DFT results

amorphous InGaZnO$_{4}$ with 6.9 OH/nm², band of the bend of OH bonded to two Zn (one mode per cell) at the reacting site before the step O-H* + TiCl4 → O-TiCl3* + HCl, 1.2 nm² surface cell; rev-vdW-DF2 (remark: such values missed their lab check in r2SCAN+rVV10; one small patch, and a learned potential made the glass); ν̃_harm 887 cm-1
dissociation of [Mn(C$_{2}$H$_{4}$NO$_{2}$)(H$_{2}$O)$_{4}$]⁺ into [Mn(C$_{2}$H$_{4}$NO$_{2}$)(OH)(H$_{2}$O)$_{3}$] and H⁺ in aqueous solution, ligand, in any protonation state: glycinate; PBE0-D3(BJ)/SMD//B3LYP-D4 with no outer waters and a literature proton hydration energy (remark: the same calculation in ωB97M-V/SMD missed its lab check; the method's mean absolute error on like measurements is 4.1 log units); acid ionization constant (pK_a) at 25 °C 13.5
Ga$_{2}$O$_{3}$ in the amorphous state, O atom (bonded to 3 Ga at 1.85 to 1.95 Å) (the highest in coupling of 4 such), undefected host, quenched structure no. 7; LAK on r²SCAN geometries (remark: such values missed their lab check; a learned potential made the glass); ¹⁷O NMR quadrupolar coupling parameter C_Q 5.50 MHz
an antiparallel bilayer of CdI2-type ZnI2 in AbC AcB stacking, sites lettered from the bottom, anions in capitals; r²SCAN+rVV10 (remark: rough, as the fitted sliding curve is poor); rigid-layer shear (C) mode frequency 11.7 cm-1
bare Al(111), ordered monolayer of C6H6O (R-OH → RO* + ½ H2, R = phenyl), 4.15 molecules per nm², 2 per cell; BEEF-vdW on rev-vdW-DF2 geometries (remark: not checked against measurements); work function of the bare surface 4.27 eV
reaction Hf(N(CH3)2)(Cp)* → Hf(Cp)* + N(CH3)2* on Hf/N-terminated HfN(100); RPBE//rev-vdW-DF2 (remark: this method puts whole depositions too far uphill); reaction energy at infinite separation of the adsorbed species 0.46 eV
a-In-Ga-O (cation ratio In:Ga = 1:2), Ga atom (bonded to 4 O; 3.82 Å from the defect) at an O vacancy (charge 0; the missing O was bonded to 1 In and 2 Ga; nearest metals Ga at 1.5 Å, In at 1.5 Å, Ga at 2.5 Å, Ga at 3.3 Å and In at 3.4 Å); LAK on r²SCAN geometries (remark: such values missed their lab check; a learned potential made the glass); ⁷¹Ga QCC (C_Q) 10.7 MHz
antiparallel bilayer of CdI2-type ZnCl2 on GaS sliding from AbbA BaC to AbbA CbA stacking, sites labeled bottom to top, uppercase for anions and lowercase for cations, strained to the same lattice parameter; rev-vdW-DF2 (remark: not checked against measurements); lattice parameter a 3.582 Å; change in the vacuum-to-vacuum electric potential difference, top minus bottom 12.6 mV; 2D ferroelectric polarization (half the magnitude of the out-of-plane dipole change per area on switching) 0.056 pC/m; peak interlayer shear stress (out of AbbA CbA stacking) 248 MPa
perovskite-phase SrTiO$_{3}$ with Na occupying 2 of the Sr sites and Nb occupying 2 of the Ti sites in 8 formula units, P1, one SQS, σ$_{ij}$ = 0; GGA-PBEsol (remark: not checked against measurements; functionals give different space groups); lowest optical phonon frequency at q = 0 (40-atom cell, no non-analytic correction) 32 cm-1; ω$_{max}$(Γ) (optical modes, 40-atom cell, no LO-TO splitting) 860 cm-1
bare Cu(100), ordered monolayer of the phosphonic acid C11H23O3P (R-PO(OH)2 → RPO3H* + ½ H2, R = undec-10-enyl), 5.26 molecules per nm², 2 per cell; rev-vdW-DF2 (remark: a proton has passed between the heads, so the equation gives their average form); tail gauche bond count 0 per cell; mean number of surface anchoring bonds 2.5 per molecule; mean molecule–substrate oxygen–copper bond distance 2.03 Å
alpha-alumina (R$\bar{3}$c), substitutional Cl on the O site next to substitutional F on the O site, in the q = -2 charge state; r²SCAN (remark: such values missed their lab check, which had only other elements); initial-state Al 2p core-level shift ΔE$_{B}$ with respect to the perfect crystal for the atom at 1.1 Å from the defect centre -2.99 eV; initial-state Al 2p core-level shift ΔE$_{B}$ with respect to the perfect crystal for the atom at 2.7 Å from the defect centre -1.93 eV; initial-state Al 2p core-level shift ΔE$_{B}$ with respect to the perfect crystal for the atom at 2.8 Å from the defect centre -0.67 eV; initial-state Al 2p core-level shift ΔE$_{B}$ with respect to the perfect crystal for the atom at 2.9 Å from the defect centre -0.84 eV; initial-state Al 2p core-level shift ΔE$_{B}$ with respect to the perfect crystal for the atom at 3.0 Å from the defect centre -0.21 eV; initial-state Al 2p core-level shift ΔE$_{B}$ with respect to the perfect crystal for the atom at 3.1 Å from the defect centre -2.57 eV
fluorinated ($\bar{1}$11)-oriented surface of monoclinic-phase HfO$_{2}$ with fluorine at 18.3 atoms per square nanometre, recoil ejection of O from the surface, recoil of an O lying 1.84 Å below the topmost atom (3 O-Hf bonds to the surface) at 50° to the outward normal, random open azimuth, 1.31 nm² supercell at 0 K; RPBE on r²SCAN geometries (remark: not checked against measurements); vertical dissociation energy for removing a neutral oxygen atom at fixed geometry 9.03 eV
zinc-blende CdTe (F-43m), Ag on Cd's site next to P on Te's site, charge +2, Cs symmetry; PBEsol at r²SCAN's lattice (remark: the structure may be metastable in r2SCAN); P–Ag bond length at the defect (64-site supercell, single k-point) 2.315 Å
Rh(1,5-cyclooctadiene)* + O* → Rh* + cyclo[CH(O)CH$_{2}$CH$_{2}$CHCHCH$_{2}$CH$_{2}$CH]* on the Rh(100) surface, cod: 1,5-cyclooctadiene; rev-vdW-DF2 (remark: this method missed its lab check; the saddle is only one stage's, and another may be higher; DFT didn't follow the whole path); activation barrier with respect to the separately adsorbed reactants 1.99 eV
Ge-H bond cleavage in GeH$_{2}$(SiH$_{3}$)-H, a SiGe cluster model, by aqueous HF with H$_{3}$O⁺, 3 extra explicit H2O, [preassociated etchant] = 1 M, direct route, no adduct; LC-ωPBE-D3(BJ)/SMD//B3LYP-D4 (remark: this method missed its lab check); Gibbs free energy of association of the separated reactants into the reactant complex at 25 °C 30.0 kJ/mol; transition-state Gibbs energy with respect to the separated reactants at 25 °C (Ge-F bond forming, Ge-H bond breaking, 3 hydrogen transfers) 138.5 kJ/mol; Gibbs free energy of the product complex relative to the separated reactants at 25 °C 22.7 kJ/mol
amorphous In-Zn oxide (In:Zn = 2:1), In atom (with a share of the trapped electrons; neighbours O at 2.12, 2.19, 2.19, 2.32 and 2.34 Å; nearest metal In at 2.87 Å; 2.07 Å from the defect) at an O vacancy holding one H (charge -1; as H on metal; the missing O was bonded to 3 In; nearest metals In at 1.8 Å, In at 2.1 Å, In at 2.7 Å, In at 3.5 Å and In at 3.6 Å); HSE06 on r²SCAN geometries (remark: such values missed their lab check, which had only other elements; a learned potential made the glass; it may ionize in a larger cell; metals trap two of the electrons, and in HSE06 such forms are almost never as stable as charge +1); ¹¹⁵In C_Q 176 MHz; quadrupolar asymmetry 0.71